DFT results

crystal  symmetry  case  functional  remark  top zone-centre optical mode [cm-1]
Mo2NbGeSi5  Cm  -  MACE-MPA-0 (machine-learned potential)  without LO-TO splitting  387
W3GeSi5  Imm2  -  PET-MAD-S 1.6 (machine-learned potential)  without LO-TO splitting  450
La2NF2Br  P-6m2  -  PET-MAD-S 1.6 (machine-learned potential)  without LO-TO splitting  475
ordered BaHf0.5Zr0.5O3  Fm-3m  -  GGA-PBEsol  without LO-TO splitting  811
antiperovskite PbCa3O  -  -  DFT-LDA  without LO-TO splitting  315
ZrNbPb2O6  P4/mmm  cell parameters taken from Pb2NbTiO6  GGA-PBE  without LO-TO splitting  749
alpha-tungstic oxide  P4/ncc  -  PET-OMat-S (machine-learned potential)  without LO-TO splitting  1012
ZnHg4S5  I-4m2  -  DFT-LDA  without LO-TO splitting  307